First-principles data

LAK ΔSCF on r2SCAN geometries gives an O atom (of a hydroxyl; neighbours Zn at 2.00 Å (which has 4 O), Zn at 2.05 Å (4 O), Zn at 2.34 Å (5 O); H at 0.981 Å; 0.98 Å from the defect) at interstitial H (charge +1; as a hydroxyl; nearest metals Zn at 2.3 Å, Zn at 2.4 Å, Ga at 2.6 Å, Zn at 2.7 Å and Zn at 3.1 Å) in a-GaZnO (Ga:Zn = 1:2) (remark: a learned potential made the glass; includes a lasting rearrangement of the glass; without the cell's charged background, about 0.2 eV higher per unit of positive charge) an O 1s core-level shift (CLS) from the mean O binding energy in the pristine film of 1.30 eV. r2SCAN ΔSCF on HSE06 geometries predicts that an O atom (bonded to 2 Si at 1.65 to 1.66 Å with an angle of 139°; 2.6 Å from the defect's centre; 2.9 Å into the amorphous SiO2 from the Si0.5Ge0.5/SiO2 interface at the channel's upper face) at an O vacancy (charge 0; 2.3 Å into the amorphous SiO2 from the Si0.5Ge0.5/SiO2 interface at the channel's upper face) in a stack of HfO2/SiO2 on Si0.5Ge0.5(001) pseudomorphically strained to Si (remark: atoms' shifts narrowly missed their lab check; one small model of the interface; the alloy is an ordered stand-in) has a change in the same atom's O 1s binding energy on introducing the defect of -0.39 eV. HSE06 ΔSCF on r2SCAN geometries gives an O atom (neighbours In at 2.11 Å (which has 5 O), In at 2.18 Å (5 O), In at 2.27 Å (6 O), In at 2.27 Å (6 O); 2.71 Å from the defect) at an O vacancy (charge 0; the missing O was bonded to 4 In; nearest metals In at 2.0 Å, In at 2.1 Å, In at 2.3 Å, In at 2.8 Å and In at 3.4 Å) in a-In2O3 (remark: not checked against measurements; a learned potential made the glass; the structure isn't a minimum in HSE06; it may ionize in a larger cell) an O 1s core-level shift (CLS) from the mean O binding energy in the pristine film of 0.26 eV. PBEsol ΔSCF on HSE06 geometries gives an O atom (bonded to 1 Al at 1.74 Å and 2 Hf at 2.07 to 2.12 Å; 2.3 Å from the defect's centre; 0.5 Å into the amorphous Al2O3 from the interface) at an O vacancy (charge 0; 1.9 Å into the amorphous Al2O3 from the interface) in a stack of amorphous HfO2 on an amorphous Al2O3 substrate (remark: atoms' shifts narrowly missed their lab check; one small model of the interface) an oxygen 1s binding energy minus its average over the interior of the amorphous Al2O3 lacking the defect of -0.21 eV, an initial-state O 1s CLS vs. the mean line of the defect-free a-Al2O3 interior of 0.29 eV and an O 1s final-state shift, referenced to the mean peak position in the interior of the pristine amorphous Al2O3 of -0.50 eV. HSE06 ΔSCF on r2SCAN geometries predicts that the complex formed by Ba incorporated on the Hf sublattice and a H interstitial defect in monoclinic HfO2 [P2_1/c] (charge -3, on the O site with 3 Hf at 2.04 to 2.14 Å, atom: O with 2 Hf at 1.96 to 2.05 Å, 2 O at 2.37 to 2.51 Å and 1 Ba at 2.45 Å, part of the defect) (remark: such values missed their lab check) has an O 1s BE shift referenced to the mean over O sites in the pristine host of -1.83 eV. HSE06 ΔSCF on r2SCAN+rVV10 geometries gives an O atom (in Cl2HOTi; bonded to H and Ti, and to Ti of the surface) of the adsorbed product of the step O-TiCl3* + H2O → O-TiCl2(OH)* + HCl (earlier: TiCl4 binds at O-H and loses Cl as HCl) on hydroxylated anatase TiO2(001) surface (4.7 terminal OH/nm²) (θ = 0.78 nm⁻²) (remark: its lab check passed, but had no case like this; the real surface's full reconstruction is left out; the product may have lower forms) an O 1s core-level shift with respect to the substrate line of 1.70 eV. r2SCAN ΔSCF on HSE06 geometries gives an O atom (bonded to 2 Si at 1.62 Å with an angle of 148°; 3.3 Å from the defect's centre; 2.5 Å into the amorphous SiO2 from the Si0.75Ge0.25/SiO2 interface at the channel's upper face) at a Si dangling bond (backed by one Ge, one O and one Si) with added NH2 (charge 0; 0.3 Å into the amorphous SiO2 from the Si0.75Ge0.25/SiO2 interface at the channel's upper face) in a stack of HfO2/SiO2 on Si0.75Ge0.25(001) pseudomorphically strained to Si (remark: atoms' shifts narrowly missed their lab check; one small model of the interface; the alloy is an ordered stand-in) an O 1s XPS peak shift on the binding-energy scale, measured from the mean position inside the defect-free amorphous SiO2 covering the top of the channel of 0.09 eV. PBEsol ΔSCF on r2SCAN+rVV10 geometries gives an O atom (bonded to C, and to 2 Ga of the surface) of intact adsorbed acetic acid on pristine β-Ga2O3(010) (θ = 0.73 nm⁻²) (remark: not checked against measurements; the surface is metastable, as it has a lower form; at best metastable, as a reacted form is lower; a bond of the surface opens) a chemical shift ΔEb of the oxygen 1s binding energy relative to oxygen bonded to carbon in AcOH vapour of -0.86 eV. r2SCAN ΔSCF on HSE06 geometries gives an O atom (bonded to 2 Si at 1.64 to 1.65 Å with an angle of 144°; 2.0 Å from the defect's centre; 0.1 Å into the Si from the Si/SiO2 interface at the channel's upper face) at a Si dangling bond (backed by two Si and one O) with added F (charge 0; 0.1 Å into the amorphous SiO2 from the Si/SiO2 interface at the channel's upper face) in a stack of Si(001)/SiO2/HfO2 structure with lanthanum incorporated in the gate dielectric (remark: atoms' shifts narrowly missed their lab check; one small model of the interface) a change in the same atom's O 1s binding energy on introducing the defect of 0.17 eV. r2SCAN ΔSCF on HSE06 geometries gives an O atom (bonded to 1 H at 0.98 Å and 3 In at 2.19 to 2.28 Å; bonded to the added H; 3.1 Å into the amorphous In2O3 from the interface) at an In vacancy with added 3 H (charge +6; 3.0 Å into the amorphous In2O3 from the interface) in a stack of amorphous HfO2 on an amorphous In2O3 substrate (remark: atoms' shifts narrowly missed their lab check; one small model of the interface; includes a wider rearrangement of the stack; an unsure alignment) an oxygen 1s binding energy minus its average over the interior of the amorphous In2O3 lacking the defect of 2.45 eV. LAK ΔSCF on r2SCAN geometries predicts that a hydroxyl's O at interstitial H (charge +1) in low-density amorphous InGaZnO4 (5.53 g/cm³) (remark: a learned potential made the glass; without the cell's charged background, about 0.2 eV higher per unit of positive charge; some sites aren't minima in HSE06; some sites include a lasting rearrangement of the glass) has a ΔEB(O 1s) relative to the O average in the defect-free film (mean of 37 sites) of 1.67 eV, an O 1s chemical shift with respect to the average O 1s binding energy in the defect-free film, lowest of 37 sites of 0.71 eV, a ΔBE(O 1s) relative to the O mean in the defect-free film (max of 37 sites) of 2.68 eV, an O 1s core-level binding energy shift relative to the O average in the defect-free film, averaged over the 7 sites bonded to 1 Ga and 2 Zn of 2.01 eV and an O 1s XPS binding-energy shift from the element's average in the defect-free film (mean over the 6 sites 2-fold coordinated by In) of 1.42 eV. r2SCAN ΔSCF predicts that Ga on Si's site next to Mg on Si's site in alpha-quartz SiO2 [P3221] (charge -1, atom: O with 1 O at 1.52 Å, 1 Ga at 1.97 Å and 1 Mg at 1.98 Å, 2.0 Å from the defect) (remark: such values missed their lab check; less sure, as charge may have moved towards the hole) has a ΔBE(O 1s) vs. defect-free bulk of -0.05 eV and a final-state relaxation contribution to the O 1s BE shift from the perfect-lattice value of -1.02 eV.